Bi6PtIr (C2/m); r2SCAN+rVV10; iridium 5d density of states at the Fermi energy per eV per iridium atom: 0.79; platinum 5d density of states at the Fermi energy per eV per platinum atom: 0.49; bismuth 6s density of states at the Fermi energy per eV per bismuth atom: 0.098; bismuth 6p density of states at the Fermi energy per eV per bismuth atom: 0.41
Hf4LaSe8 (R-3m); r2SCAN+rVV10; lanthanum 5d density of states at the Fermi energy per eV per lanthanum atom: 0.34; lanthanum 4f density of states at the Fermi energy per eV per lanthanum atom: 0.14; hafnium 5d density of states at the Fermi energy per eV per hafnium atom: 0.66; selenium 4p density of states at the Fermi energy per eV per selenium atom: 0.079
La2Rh4InSb3 (P-4m2); r²SCAN; antimony 5p density of states at the Fermi energy per eV per antimony atom: 0.32
Mg2Zr (C2/m); r²SCAN; zirconium 4d density of states at the Fermi energy per eV per zirconium atom: 1.17
FeV2Ti (Immm); r²SCAN; titanium 3d density of states at the Fermi energy per eV per titanium atom: 0.38; vanadium 3d density of states at the Fermi energy per eV per vanadium atom: 0.56; iron 3d density of states at the Fermi energy per eV per iron atom: 0.24
Ca2Ni2In (C2/c); r²SCAN; calcium 3d density of states at the Fermi energy per eV per calcium atom: 0.25; nickel 3d density of states at the Fermi energy per eV per nickel atom: 0.51; indium 5s density of states at the Fermi energy per eV per indium atom: 0.042; indium 5p density of states at the Fermi energy per eV per indium atom: 0.74
Zr2ZnAl2 (C2/m); r²SCAN; zirconium 4d density of states at the Fermi energy per eV per zirconium atom: 1.19; zinc 3d density of states at the Fermi energy per eV per zinc atom: 0.025; aluminum 3p density of states at the Fermi energy per eV per aluminum atom: 0.20
InZn3Ir2Ca2 (Cm); r²SCAN; calcium 3d density of states at the Fermi energy per eV per calcium atom: 0.28; iridium 5d density of states at the Fermi energy per eV per iridium atom: 0.41; zinc 3d density of states at the Fermi energy per eV per zinc atom: 0.011; indium 5s density of states at the Fermi energy per eV per indium atom: 0.071; indium 5p density of states at the Fermi energy per eV per indium atom: 0.46
HfV2 (P63/mmc); r²SCAN; hafnium 5d density of states at the Fermi energy per eV per hafnium atom: 1.29; vanadium 3d density of states at the Fermi energy per eV per vanadium atom: 1.21
Zn4PtNi3 (Pmmm); r²SCAN; nickel 3d density of states at the Fermi energy per eV per nickel atom: 0.34; platinum 5d density of states at the Fermi energy per eV per platinum atom: 0.15; zinc 3d density of states at the Fermi energy per eV per zinc atom: 0.010
Ru4MnTa3 (Pmmm); r²SCAN; tantalum 5d density of states at the Fermi energy per eV per tantalum atom: 0.41; manganese 3d density of states at the Fermi energy per eV per manganese atom: 0.14; ruthenium 4d density of states at the Fermi energy per eV per ruthenium atom: 0.40
CoNb3B7 (Cmcm); r²SCAN; niobium 4d density of states at the Fermi energy per eV per niobium atom: 0.67; cobalt 3d density of states at the Fermi energy per eV per cobalt atom: 1.00; boron 2p density of states at the Fermi energy per eV per boron atom: 0.13
GaPt4Pd4 (I4/mmm); r²SCAN; palladium 4d density of states at the Fermi energy per eV per palladium atom: 0.97; platinum 5d density of states at the Fermi energy per eV per platinum atom: 1.13; gallium 4s density of states at the Fermi energy per eV per gallium atom: 0.12; gallium 4p density of states at the Fermi energy per eV per gallium atom: 0.16
Mn2WV3 (P4/mmm); r²SCAN; vanadium 3d density of states at the Fermi energy per eV per vanadium atom: 0.30; tungsten 5d density of states at the Fermi energy per eV per tungsten atom: 0.22; manganese 3d density of states at the Fermi energy per eV per manganese atom: 0.25
Hf4AlS8 (F-43m); r²SCAN; aluminum 3p density of states at the Fermi energy per eV per aluminum atom: 0.018; hafnium 5d density of states at the Fermi energy per eV per hafnium atom: 0.82; sulfur 3p density of states at the Fermi energy per eV per sulfur atom: 0.077
FeZrSi (Pnma); r²SCAN; zirconium 4d density of states at the Fermi energy per eV per zirconium atom: 0.28; iron 3d density of states at the Fermi energy per eV per iron atom: 0.37; silicon 3p density of states at the Fermi energy per eV per silicon atom: 0.058
Ba4GeSb (C2/c); r²SCAN; barium 5d density of states at the Fermi energy per eV per barium atom: 0.51; germanium 4s density of states at the Fermi energy per eV per germanium atom: 0.010; germanium 4p density of states at the Fermi energy per eV per germanium atom: 0.30; antimony 5s density of states at the Fermi energy per eV per antimony atom: 0.017; antimony 5p density of states at the Fermi energy per eV per antimony atom: 0.072
Ag5Au3 (Cmmm); r²SCAN; silver 4d density of states at the Fermi energy per eV per silver atom: 0.039; gold 5d density of states at the Fermi energy per eV per gold atom: 0.066
GaCuMg (P-62m); r²SCAN; copper 3d density of states at the Fermi energy per eV per copper atom: 0.067; gallium 4s density of states at the Fermi energy per eV per gallium atom: 0.066; gallium 4p density of states at the Fermi energy per eV per gallium atom: 0.42
Ca5C4S (Cm); r²SCAN; calcium 3d density of states at the Fermi energy per eV per calcium atom: 0.44; carbon 2p density of states at the Fermi energy per eV per carbon atom: 0.20; sulfur 3p density of states at the Fermi energy per eV per sulfur atom: 0.034
Mn2Pd2PtCu2 (C2/m); r²SCAN; manganese 3d density of states at the Fermi energy per eV per manganese atom: 0.25; palladium 4d density of states at the Fermi energy per eV per palladium atom: 0.29; platinum 5d density of states at the Fermi energy per eV per platinum atom: 0.31; copper 3d density of states at the Fermi energy per eV per copper atom: 0.14
Zr2SrN3 (Immm); r²SCAN; strontium 4d density of states at the Fermi energy per eV per strontium atom: 0.53; zirconium 4d density of states at the Fermi energy per eV per zirconium atom: 0.68; nitrogen 2p density of states at the Fermi energy per eV per nitrogen atom: 0.059
Ce2TeSe3 (Pma2); r2SCAN+rVV10; cerium 5d density of states at the Fermi energy per eV per cerium atom: 0.052; cerium 4f density of states at the Fermi energy per eV per cerium atom: 0.043; tellurium 5s density of states at the Fermi energy per eV per tellurium atom: 0.009; tellurium 5p density of states at the Fermi energy per eV per tellurium atom: 0.11; selenium 4p density of states at the Fermi energy per eV per selenium atom: 0.041
Ba2CuZn3Sn4 (P-4m2); r²SCAN; barium 5d density of states at the Fermi energy per eV per barium atom: 0.25; copper 3d density of states at the Fermi energy per eV per copper atom: 0.14; zinc 3d density of states at the Fermi energy per eV per zinc atom: 0.008; tin 5s density of states at the Fermi energy per eV per tin atom: 0.027; tin 5p density of states at the Fermi energy per eV per tin atom: 0.39